DFT results

Calculations on interstitial O in HfZr3O8 (P1) with r2SCAN with HSE06 band edges yield a transition level above valence band (+2/+1) of 0.79 eV, a transition level below conduction band (+2/+1) of 4.75 eV, a transition level above valence band (+1/0) of 0.82 eV, a transition level below conduction band (+1/0) of 4.71 eV, a transition level above valence band (0/-2) of 2.18 eV and a transition level below conduction band (0/-2) of 3.36 eV.